DFT results

When monoclinic Li₄CoSbO₆ in C2 (ion: Li, by: vacancy, directions: 1) is calculated with a learned potential (on structures that it relaxed and DFT didn't), the Li vacancy migration barrier along the lowest-energy path (machine-learning potential) is 0.66 eV.